Simulation summary

According to HSE06 on r2SCAN geometries, a Zn atom (bonded to 4 O at 1.90 to 2.11 Å) in amorphous In-Ga-Zn oxide (In:Ga:Zn = 1:1:2) (defect-free, quenched sample 1) (remark: such values missed their lab check; a learned potential made the glass) has a QCC C_Q for Zn-67 of -25.1 MHz.
According to HSE06 on r2SCAN geometries, a Zn atom (with a share of the trapped electrons; neighbours O at 1.99, 2.00 and 2.01 Å; nearest metal Ga at 2.54 Å; 1.72 Å from the defect) at an O vacancy (charge 0; the missing O was bonded to 1 In, 1 Ga and 1 Zn; nearest metals Ga at 1.5 Å, Zn at 1.7 Å, In at 2.4 Å, Zn at 3.2 Å and In at 3.7 Å) in amorphous In-Ga-Zn-O (In:Ga:Zn = 5:1:6) (remark: such values missed their lab check; a learned potential made the glass) has a QCC C_Q for Zn-67 of 8.9 MHz and an asymmetry parameter of the nuclear quadrupole interaction of 0.67.
At the LAK on r2SCAN geometries level, a Zn atom (bonded to 4 O and 1 H; to 4 O without the defect; 2.02 Å from the defect) at interstitial H (charge -1; as H on metal; nearest metals In at 1.8 Å, Zn at 2.0 Å, In at 2.2 Å, In at 2.7 Å and Zn at 2.8 Å) in amorphous InGaZnO4 (remark: such values missed their lab check; a learned potential made the glass; usually not the lowest form at this charge) shows a QCC C_Q for Zn-67 of 24.4 MHz.
At the LAK on r2SCAN geometries level, a Zn atom (bonded to 4 O; 3.76 Å from the defect) at an O vacancy holding one H (charge -1; as H on metal; the missing O was bonded to 1 In, 1 Ga and 2 Zn; nearest metals Zn at 1.9 Å, Ga at 1.9 Å, Zn at 2.4 Å, In at 3.2 Å and Ga at 3.4 Å) in amorphous In-Ga-Zn-O (In:Ga:Zn = 3:1:2) (remark: such values missed their lab check; a learned potential made the glass; it may ionize in a larger cell; metals trap two of the electrons, and in HSE06 such forms are almost never as stable as charge +1) shows a QCC C_Q for Zn-67 of 27.4 MHz.
At the LAK on r2SCAN geometries level, a Zn atom (bonded to 4 O at 1.90 to 2.16 Å) in amorphous In-Ga-Zn-O (In:Ga:Zn = 1:3:6) (defect-free, quenched sample 3) (remark: such values missed their lab check; a learned potential made the glass) shows a QCC C_Q for Zn-67 of 32.3 MHz.
According to r2SCAN with semicore states, a Zn atom (bonded to 5 O at 2.02 to 2.22 Å) in amorphous In-Ga-Zn-O (In:Ga:Zn = 1:3:2) (defect-free, quenched sample 7) (remark: such values missed their lab check; a learned potential made the glass) has a QCC C_Q for Zn-67 of 10.2 MHz.
At the DFT (r2SCAN) level, a Zn atom (bonded to 4 O; 3.81 Å from the defect) at interstitial H (charge +1; as a hydroxyl; nearest metals Zn at 2.5 Å, Zn at 2.5 Å, Zn at 2.6 Å, Zn at 2.6 Å and Zn at 2.6 Å) in In-Zn-O in the amorphous phase (In:Zn at. ratio 1:3) (remark: such values missed their lab check; a learned potential made the glass; includes a lasting rearrangement of the glass; the sign means little, as η is near 1) shows a QCC C_Q for Zn-67 of -23.6 MHz and an asymmetry parameter of the nuclear quadrupole interaction of 0.91.
According to HSE06 on r2SCAN geometries, a Zn atom (bonded to 4 O; 2.32 Å from the defect) at interstitial H (charge +1; as a hydroxyl; nearest metals Zn at 2.3 Å, Zn at 2.5 Å, In at 2.7 Å, Ga at 2.9 Å and Ga at 3.0 Å) in amorphous In-Ga-Zn-O (In:Ga:Zn = 2:2:1) (remark: such values missed their lab check; a learned potential made the glass; includes a lasting rearrangement of the glass) has a QCC C_Q for Zn-67 of -21.1 MHz.
According to DFT (r2SCAN), a Zn atom (bonded to 4 O; 2.33 Å from the defect) at interstitial H (charge -1; as a hydroxyl; nearest metals Zn at 2.3 Å, Zn at 2.5 Å, In at 2.7 Å, In at 2.9 Å and In at 2.9 Å) in amorphous In-Zn oxide (In:Zn = 2:1) (remark: such values missed their lab check; a learned potential made the glass; it may ionize in a larger cell; metals trap two of the electrons, and in HSE06 such forms are almost never as stable as charge +1; includes a lasting rearrangement of the glass) has a QCC C_Q for Zn-67 of 37.8 MHz and an asymmetry parameter of the nuclear quadrupole interaction of 0.25.
At the LAK on r2SCAN geometries level, a Zn atom (bonded to 4 O; to 5 O without the defect; 3.36 Å from the defect) at interstitial H (charge -1; as H on metal; nearest metals Ga at 1.6 Å, Ga at 2.4 Å, Ga at 2.7 Å, Ga at 2.8 Å and Zn at 3.4 Å) in amorphous In-Ga-Zn oxide (In:Ga:Zn = 1:2:1) (remark: such values missed their lab check; a learned potential made the glass; usually not the lowest form at this charge) shows a QCC C_Q for Zn-67 of -27.9 MHz.
At the HSE06 on r2SCAN geometries level, a Zn atom (bonded to 4 O; 2.94 Å from the defect) at an O vacancy holding one H (charge -1; as H on metal; the missing O was bonded to 4 Zn; nearest metals Zn at 1.6 Å, Zn at 1.8 Å, Zn at 1.9 Å, Zn at 2.1 Å and Zn at 2.9 Å) in Ga-Zn-O in the amorphous phase (Ga:Zn at. ratio 1:2) (remark: such values missed their lab check; a learned potential made the glass; it may ionize in a larger cell; metals trap two of the electrons, and in HSE06 such forms are almost never as stable as charge +1) shows a QCC C_Q for Zn-67 of 19.2 MHz.
At the HSE06 on r2SCAN geometries level, a Zn atom (bonded to 4 O at 1.95 to 2.07 Å) in amorphous In-Ga-Zn-O (In:Ga:Zn = 1:1:4) (defect-free, quenched sample 4) (remark: such values missed their lab check; a learned potential made the glass; the sign means little, as η is near 1) shows a QCC C_Q for Zn-67 of -16.1 MHz.
At the HSE06 on r2SCAN geometries level, a Zn atom (bonded to 4 O; 2.77 Å from the defect) at interstitial H (charge -1; as H on metal; nearest metals In at 2.0 Å, In at 2.1 Å, In at 2.3 Å, Zn at 2.8 Å and Ga at 3.4 Å) in amorphous In-Ga-Zn oxide (In:Ga:Zn = 5:1:3) (remark: such values missed their lab check; a learned potential made the glass; usually not the lowest form at this charge) shows a QCC C_Q for Zn-67 of 22.3 MHz.
At the r2SCAN with semicore states level, a Zn atom (bonded to 4 O at 1.92 to 2.11 Å) in amorphous In-Zn oxide (In:Zn = 1:1) (defect-free, quenched sample 1) (remark: such values missed their lab check; a learned potential made the glass) shows a QCC C_Q for Zn-67 of 24.8 MHz.
At the HSE06 on r2SCAN geometries level, a Zn atom (bonded to 5 O; 2.60 Å from the defect) at interstitial H (charge -1; as a hydroxyl; nearest metals Zn at 2.3 Å, Zn at 2.6 Å, Zn at 2.6 Å, Zn at 2.6 Å and Zn at 2.7 Å) in In-Zn-O in the amorphous phase (In:Zn at. ratio 1:2) (remark: such values missed their lab check; a learned potential made the glass; it may ionize in a larger cell; metals trap two of the electrons, and in HSE06 such forms are almost never as stable as charge +1) shows a QCC C_Q for Zn-67 of -20.6 MHz.